L12 VRh3, Si(V) defect, sublattice concentration 1/8 / DFT (r2SCAN) / density of states within about 0.4 eV of the Fermi energy: 0.658 states/eV per atom
SnGe4Si9 (space group R3m) / r²SCAN+rVV10 / density of states within about 0.4 eV of the Fermi energy: 0.068 states/eV per atom
Hf6O (space group P-31m), H(i) (q = 0) defect, supercell size: 28 atoms / DFT-PBEsol / density of states within about 0.4 eV of the Fermi energy: 0.633 states/eV per atom
W4Te7S (space group Pm) / r²SCAN+rVV10 / density of states within about 0.4 eV of the Fermi energy: 0.229 states/eV per atom
Ca3Sn (space group P63/mmc) / r²SCAN+SOC / density of states within about 0.4 eV of the Fermi energy: 0.380 states/eV per atom
Ti4SnTe8 (space group I-4m2) / DFT (LDA) / density of states within about 0.4 eV of the Fermi energy: 0.775 states/eV per atom / spin polarisation of the electronic states near the Fermi level: 32.68 % / largest single-site spin moment (m_max): 0.747 Bohr magnetons
Fe3Pt2Pd2Ni3 (space group P4mm) / v2-sregTM / density of states within about 0.4 eV of the Fermi energy: 0.885 states/eV per atom / spin polarisation of the electronic states near the Fermi level: -53.06 % / largest single-site spin moment (m_max): 2.999 Bohr magnetons
Y6In2O (space group Fm-3m), Si(In) defect, sublattice concentration 1/8 / DFT-PBEsol / density of states within about 0.4 eV of the Fermi energy: 0.890 states/eV per atom
In4Sn5 (space group I4/mmm), Ga(Sn) defect (next to 8 In and 4 Sn), sublattice concentration 1/15 / optB88-vdW (remark: doubtful) / density of states within about 0.4 eV of the Fermi energy: 0.465 states/eV per atom
IrPt2CuAl8 (space group C222), Al(Pt) (q = 0) defect (next to 8 Al and 2 Ir), supercell size: 36 atoms / r²SCAN+SOC / density of states within about 0.4 eV of the Fermi energy: 0.379 states/eV per atom
Mg6Ga5N (space group R-3c), Si(Ga) defect (10-fold site), sublattice concentration 1/10 / r²SCAN+SOC / density of states within about 0.4 eV of the Fermi energy: 0.264 states/eV per atom
CaAg6Al6 (space group C2/m) / r²SCAN+SOC / density of states within about 0.4 eV of the Fermi energy: 0.269 states/eV per atom
Ag5Cu (space group P-3m1), Pt(Cu) defect, sublattice concentration 1/4 / rev-vdW-DF2 / density of states within about 0.4 eV of the Fermi energy: 0.272 states/eV per atom
Ti4MnCu (space group P4/mmm), neutral Cu-on-Mn antisite, 24-atom cell / DFT-PBEsol / density of states within about 0.4 eV of the Fermi energy: 1.102 states/eV per atom
Pt3B (space group P6322) / AM05 / density of states within about 0.4 eV of the Fermi energy: 0.424 states/eV per atom
Cs2KVCl6 (space group Fm-3m) / OFR2 (remark: doubtful: the average over energy may be far from the value at the Fermi level itself, and can even change the other way) / density of states within about 0.4 eV of the Fermi energy: 0.414 states/eV per atom
SrMg4Pd2 (space group P42/mnm), Au(Pd) defect, sublattice concentration 1/8 / DFT-PBEsol / density of states within about 0.4 eV of the Fermi energy: 0.422 states/eV per atom
Pr3Tl (space group Pm-3m), V(Tl) (q = 0) defect, supercell size: 32 atoms / hybrid DFT (HSE06) / density of states within about 0.4 eV of the Fermi energy: 0.778 states/eV per atom / spin polarisation of the electronic states near the Fermi level: 16.52 % / largest single-site spin moment (m_max): 2.416 Bohr magnetons
IrPt5Pd4Si5 (space group C2), widely separated impurity pair / DFT (r2SCAN) / density of states within about 0.4 eV of the Fermi energy: 0.312 states/eV per atom
ScTeS (space group Cmcm), V(Sc) (q = 0) defect, supercell size: 36 atoms / DFT-PBEsol / density of states within about 0.4 eV of the Fermi energy: 0.284 states/eV per atom
InTe-II, As(In) defect, sublattice concentration 1/27 / r²SCAN+SOC / density of states within about 0.4 eV of the Fermi energy: 0.455 states/eV per atom
Sc5S7 (space group C2/m), V(S) (q = 0) defect (site 2 of 4), supercell size: 36 atoms / hybrid DFT (HSE06) / density of states within about 0.4 eV of the Fermi energy: 0.201 states/eV per atom
Ba2MgPtO6 (space group Fm-3m) / TM / density of states within about 0.4 eV of the Fermi energy: 0.654 states/eV per atom
MgY4AuZn2 (space group R-3m), In(Mg) defect, sublattice concentration 1/4 / r²SCAN+rVV10 / density of states within about 0.4 eV of the Fermi energy: 0.673 states/eV per atom